Calculations on InBSb2 in R3 with r2SCAN+D3(BJ) (remark: doubtful: it includes the strain energy of another functional's geometry) yield a formation energy of 0.34 eV/atom.

With GGA-PBE, we obtain for SnHgSeTe in P4/mmm (remark: doubtful: it includes the strain energy of another functional's geometry) a formation energy of -0.17 eV/atom.

Calculations on ordered Ge0.125Si0.875C in R3m with SevenNet-0 (machine-learned potential) yield a formation energy of -0.19 eV/atom.

With GGA-PBE, we obtain for CoPd2PtSi4 in Pm (remark: doubtful: it includes the strain energy of another functional's geometry) a formation energy of -0.57 eV/atom.

Calculations on ordered Sn0.5Si0.5O2 in I-4m2 with GGA-PBEsol yield a formation energy of -2.04 eV/atom.

With GGA-PBE, we obtain for Ba2ZrTiO6 in Amm2 a formation energy of -3.22 eV/atom.

With DFT-LDA, we obtain for zirconium(IV) selenide (ZrSe2) in I41/amd a formation energy of -1.24 eV/atom.

With GGA-PBEsol, we obtain for Pb4AuPd3Li4 in C222 a formation energy of -0.33 eV/atom.

With r²SCAN, we obtain for AgCs2PBr6 in P4/mmm a formation energy of -1.16 eV/atom.

With MACE-MPA-0 (machine-learned potential), we obtain for beta-brass (ZnCu) in Pm-3m a formation energy of -0.09 eV/atom. In experiments on it, the formation enthalpy is -23 kJ/mol.

With GGA-PBE, we obtain for W3HfSi8 in Cmmm (remark: doubtful: it includes the strain energy of another functional's geometry) a formation energy of -0.32 eV/atom.

With PET-OMAD-S (machine-learned potential), we obtain for MoVTi2Si4 in Pmm2 (remark: doubtful: it relaxed to a cell whose proportions differ from the given one's by over 8%) a formation energy of -0.47 eV/atom.

Calculations on ordered Ga0.5Al1.5O3 in Cm with DFT-LDA (remark: doubtful: it includes the strain energy of another functional's geometry) yield a formation energy of -3.13 eV/atom.

With GGA-PBEsol, we obtain for TiSi5C6 in P3m1 a formation energy of -0.20 eV/atom.

Calculations on ordered CuAl0.5Ga0.5O2 in P-31m with MACE-MPA-0 (machine-learned potential) yield a formation energy of -1.83 eV/atom.

With GGA-PBE, we obtain for Pb4AsTe2Br in P1 (P1 site ordering) a formation energy of -0.42 eV/atom.

With PBE+U, we obtain for Mn3PF12 in Im-3m a formation energy of -2.90 eV/atom.

Calculations on ordered In0.25Ga0.5Al0.25As in Cm with GGA-PBEsol yield a formation energy of -0.29 eV/atom.

Calculations on nickel monotelluride (NiTe) in R-3m with SevenNet-0 (machine-learned potential) (remark: doubtful: it includes the strain energy of another functional's geometry) yield a formation energy of -0.15 eV/atom. When NiTe (P63/mmc) is measured, the formation enthalpy is -38 kJ/mol (298 K).

With PET-MAD-S 1.6 (machine-learned potential), we obtain for Sn3SSe2 in P-3m1 a formation energy of -0.42 eV/atom.

Calculations on Zn2MgO3 in Cmc21 with DFT-LDA (remark: doubtful: it includes the strain energy of another functional's geometry) yield a formation energy of -2.08 eV/atom.

With RPBE, we obtain for Rh6NbGe6 in P6/mmm (remark: doubtful: it includes the strain energy of another functional's geometry) a formation energy of -0.33 eV/atom.

Calculations on Zn3Mg4O7 in Cm with MACE-MPA-0 (machine-learned potential) yield a formation energy of -2.24 eV/atom.

Calculations on CoPt2MnB2 in Cm with GGA-PBEsol yield a formation energy of -0.17 eV/atom.